Calculations on the layered Ruddlesden-Popper perovskite Ca₅Zr₄O₁₃ (Cmc21, zero stress, ideal RP cell axes, a ≤ b) with LDA (remark: not checked against measurements) yield an average inter-octahedral bond angle at the shared anions of 144.3 ° and a maximum deviation of the cell angles from 90° of 2.0 °.

With r2SCAN+rVV10, we obtain for a perovskite (CaTiO₃)_8 cell with Gd occupying 2 of the Ca positions and 1 more left vacant (most stable configuration found, stress-free, Pm symmetry, pseudocubic setting (a ≤ b ≤ c)) (remark: not checked against measurements; the perovskite cell's tilts and polarity may come from its cation order) an average inter-octahedral bond angle at the shared anions of 153.1 ° and a maximum deviation of the cell angles from 90° of 1.1 °.